Calculations on an O atom (bonded to 1 Ga and 3 Zn; 3.49 Å from the defect) at interstitial H (charge +1; as a hydroxyl; nearest metals Ga at 2.3 Å, Zn at 2.6 Å, In at 2.6 Å, Zn at 3.1 Å and Zn at 3.4 Å) in low-density amorphous structure of InGaZnO4 at 5.24 grams per cubic centimetre with LAK on r2SCAN geometries (remark: such values missed their lab check; a learned potential made the glass) yield a C_Q (e²qQ/h) of ¹⁷O of 2.57 MHz. With r2SCAN + Landauer transport, we obtain for the L12 Al3Sc(111) / Si-terminated fluorite NiSi2(111) junction (listed from the bottom up, matched at 3:7 surface cells, strained by up to 0.3%, each crystal's close-packed rows turned from the last one's by 11°) (remark: this method missed its lab check on sharp joins of pure metals; an idealized interface) an area-normalized resistance of 2.49 fΩ m², an average reflected fraction of electrons incident from the lower Al3Sc crystal of 56.7 %, a mean backscattering probability for electrons from the upper NiSi2 of 59.7 % and a Landauer conductance divided by cross-sectional area of 0.2332 ×10¹⁵ S/m². With PBEsol ΔSCF on r2SCAN+rVV10 geometries, we obtain for a surface Ru atom (bonded to 6 Al and 4 Ru, and to Si and I of the adsorbate; 0.2 Å above the adsorbate-free surface's top heavy atom) beside reacted SiH2I2 (split into SiH (on Ru), H (on Ru), I (on Ru) and I (on Al and Ru)) on clean (110)-oriented RuAl surface (coverage 1.00 per nm²) (remark: its lab check passed, but had no case like this; other products may be lower) a Ru 3d5/2 CLS relative to the substrate component of 0.39 eV. With rev-vdW-DF2//r2SCAN+rVV10, we obtain for bis(ethylcyclopentadienyl)ruthenium adsorbed on a full inhibitor layer of isopropanol (bound by iPrOH → C3H7O* + ½ H2; 3.8 per nm²) on bare Ru(0001) (1.57 nm² cell) (remark: not checked against measurements) an energy change on adsorption of the intact molecule (negative if bound) of -0.54 eV. With RPBE//r2SCAN+rVV10, we obtain for the reaction Al(NH3)* + 3 F* → Al vacancy + AlF3(NH3)(g) at a top Al atom (originally bonded to 2 O and 2 F) on amorphous Al2O3 with 7.2 F per nm² (1.11 nm² cell) (remark: not checked against measurements; a state may be metastable; one patch of a glass that a learned potential made; the surface is metastable, as it has a lower form) a desorption energy (E_des) of the etch product of 1.15 eV. With r2SCAN with HSE06 band edges, we obtain for a Ni-for-Ge substitution in zinc-blende Ge0.5Si0.5 (remark: unreliable, as a larger cell changes the relaxation energy greatly; this method missed its lab check on levels) a mean phonon energy ħω for electron capture at q = 0 of 32 meV. Calculations on RuO4 adsorbed on a full inhibitor layer of butylamine (bound by BuNH2 → C4H10N* + ½ H2; 6.1 per nm²), less one molecule per cell, on Cu(111) (clean surface) (1.48 nm² cell) with transition-state theory on r2SCAN+rVV10 (remark: not checked against measurements; with estimated vibrations) yield an Arrhenius activation energy for molecular desorption (250 °C) of 3.57 eV, a lg(A/s⁻¹) for desorption of the undissociated molecule, T = 250 °C of 17.0, a decadic logarithm of the molecular desorption rate constant in s⁻¹ at 150 °C of -25.6, a decadic logarithm of the molecular desorption rate constant in s⁻¹ at 250 °C of -17.4 and a decadic logarithm of the molecular desorption rate constant in s⁻¹ at 350 °C of -11.9. With scalar-relativistic ωB97M-V, we obtain for an isolated neutral Al–W atom pair (lowest electronic state found, spin-unrestricted) (remark: unlike r2SCAN's) a net number of unpaired electrons at 1.1 Å of 1.